Within RPBE, a periodically ordered alloy containing 1 C_Ge per 16 Ge lattice sites in Ge in Fd-3m (neutral Ge15C cell of symmetry F-43m) is found to have an average lattice parameter a referred to the host unit cell of 5.683 Å.
Within RPBE, a periodically ordered alloy containing 1 B_N per 8 N lattice sites in TiN in Fm-3m (neutral Ti8N7B cell of symmetry Fm-3m) is found to have an average lattice parameter a referred to the host unit cell of 4.302 Å.
Within PBEsol, a periodically ordered alloy containing 1 Ni_Mo per 16 Mo lattice sites in Mo in Im-3m (neutral Mo15Ni cell of symmetry Pm-3m) is found to have an average lattice parameter a referred to the host unit cell of 3.114 Å.